Simulation summary

formula, space group, case, functional, remark, result
InN, "F4̄3m, No. 216", "Zr substituting for In, doped with 6.25% zirconium", DFT (PBEsol), -, calculated gap between filled and empty levels 0.000 eV
wolframite-type InVO4, P2/c, "Ni substituting for In, 1 in 4", DD-r2SCANH, -, calculated gap between filled and empty levels 1.568 eV; net spin moment of the cell 3 μB; largest spin moment on one atom 2.060 μB
palmierite-type Nb₂Ba₃O₈, -, "Bi substituting for Nb, 1 out of 4", optPBE-vdW, -, calculated gap between filled and empty levels 1.948 eV
ZnCu₂GeS₂Se₂, "Pmn2₁, No. 31", -, HLE17, -, calculated gap between filled and empty levels 0.934 eV
WSc₆Sb₂, "P31m, No. 157", "Zr substituting for Sc (11-fold site), 1 out of 18", rev-vdW-DF2, -, calculated gap between filled and empty levels 0.000 eV
NbTe₄, "C2/c, No. 15", "Lu substituting for Nb, 1 out of 6", AM05, -, calculated gap between filled and empty levels 0.000 eV
Al3B2As5, R3m, "neutral B vacancy (site 2 of 2), 70-atom cell", HSE06 hybrid DFT, -, calculated gap between filled and empty levels 0.000 eV
ScO, "R3̄m, No. 166", -, r2SCAN meta-GGA, doubtful, calculated gap between filled and empty levels 0.058 eV
antifluorite Mg₂Si, -, "neutral missing Mg atom, supercell size: 48 atoms", DFT (PBEsol), -, calculated gap between filled and empty levels 0.000 eV
Al₆GaP₄As₃, "R3m, No. 160", "neutral antisite Al on the As sublattice (site 1 of 3), supercell size: 42 atoms", PBEsol+D3(BJ), -, calculated gap between filled and empty levels 0.000 eV
Al₄Ga₄N₇P, "Cm, No. 8", "neutral missing N atom (site 2 of 7), supercell size: 32 atoms", DFT (PBEsol), -, calculated gap between filled and empty levels 0.000 eV
In₄NP₃, "Amm2, No. 38", "neutral missing P atom (site 2 of 2), supercell size: 32 atoms", HSE06 hybrid DFT, -, calculated gap between filled and empty levels 0.000 eV
GeSb₄Se₄, "P3̄m1, No. 164", "Al substituting for Ge, doped with 25% aluminum", r2SCAN meta-GGA, -, calculated gap between filled and empty levels 0.000 eV
MoW₂Se₂Te₄, "P6̄m2, No. 187", "neutral missing Se atom, supercell size: 36 atoms", HSE06 hybrid DFT, "doubtful: the moment doesn't fit the electron count, so bands are partly filled on this k-mesh", calculated gap between filled and empty levels 0.000 eV; net spin moment of the cell 1 μB; largest spin moment on one atom 0.457 μB
RbSnBi, P63mc, -, DFT (PBEsol), -, calculated gap between filled and empty levels 0.143 eV
In₇PAsSb₅, "P1, No. 1", "Bi substituting for Sb (site 4 of 5), 1 out of 10", HSE06 hybrid DFT, -, calculated gap between filled and empty levels 0.000 eV